Task: estimate the transition-state theory on r2SCAN+rVV10 result for the reaction HfCp(OMe)3 → Hf(OMe)3* + C5H5* (HfCp(OMe)3 = (cyclopentadienyl)trimethoxohafnium) at a full inhibitor layer of aniline (bound by aniline → C6H6N* + ½ H2; 5.4 per nm²), less one molecule per cell, on pristine Cu(111) (1.48 nm² surface unit cell, gas-phase pressure of 10 Pa) (remark: not checked against measurements; from a constrained structure, not a true saddle; the product can fall back, so it assumes a further step that takes 1 s; the top may be a constrained point on the way into the layer; with estimated vibrations).
Answer: log10 of the net turnover frequency in s⁻¹ at 150 °C, neglecting competing reactions -20.6, log10 of the net turnover frequency in s⁻¹ at 250 °C, neglecting competing reactions -19.3 and log10 of the net turnover frequency in s⁻¹ at 350 °C, neglecting competing reactions -18.3

Task: estimate the r2SCAN+rVV10 result for the reaction AlCl3 → AlCl2* + Cl* at a full inhibitor layer of butanethiol (bound by BuSH → C4H9S* + ½ H2; 5.9 per nm²), less one molecule per cell, on pristine Mo(110) (1.54 nm² of surface per supercell) (remark: not checked against measurements).
Answer: energy change of reaction from isolated reactants to adsorbed products -1.96 eV

Q: What does transition-state theory on r2SCAN+rVV10 give for the reaction Ru(tmm)(CO)3 → C7H5O3Ru* + H* (by C-H scission, and then H2O leaves to the gas; Ru(tmm)(CO)3 = tricarbonyl(trimethylenemethane)ruthenium) at a full inhibitor layer of aniline (bound by aniline + OH* → C6H6N* + H2O; 3.6 per nm²), less one molecule per cell, on model of the native oxide film on cobalt, wurtzite CoO(0001) with bridging OH at a surface density of 5.7 nm⁻² (1.40 nm² surface unit cell, gas-phase pressure of 10 Pa) (remark: not checked against measurements; an unconfirmed saddle; with estimated vibrations)?
A: The activation energy of the reaction from the adsorbed state, from the local Arrhenius slope at 250 °C is 0.99 eV, the log10 of the pre-exponential factor for the reaction from the adsorbed state in s⁻¹ at 250 °C is 11.9, the base-10 logarithm of the unimolecular rate constant from the adsorbed state in s⁻¹ at 250 °C is 2.3 and the log10 of the reaction probability at 250 °C is -11.2.

Task: estimate the optB88-vdW//r2SCAN+rVV10 result for the reaction CoCp2 → C10H9Co* + H* (by C-H scission; CoCp2 = bis(cyclopentadienyl)cobalt) at a full inhibitor layer of bis(dimethylamino)dimethylsilane (bound by SiMe2(NMe2)2 → SiC6H17N2* + ½ H2; 1.9 per nm²) on pristine Ru(0001) (1.57 nm² of surface per supercell) (remark: not checked against measurements; the inhibitors move aside, over an unknown barrier).
Answer: E<sub>TS</sub> − E(separated reactants) 0.42 eV, activation energy from the adsorbed state 1.27 eV, shift of the transition-state energy by the inhibitor, inhibited less uninhibited surface, each at its best site 1.71 eV and energy change of reaction from isolated reactants to adsorbed products -0.49 eV